Calculated properties

1. CrNbS5 (P21/m, no. 11), (101) face, outermost layer S, subsurface S, S and S: r2SCAN+rVV10 surface energy γ 0.36 J/m^2
2. HfNb2C3 (P-3m1), (0001) surface, ending in half a plane of Hf over C: r²SCAN surface energy γ 3.91 J/m^2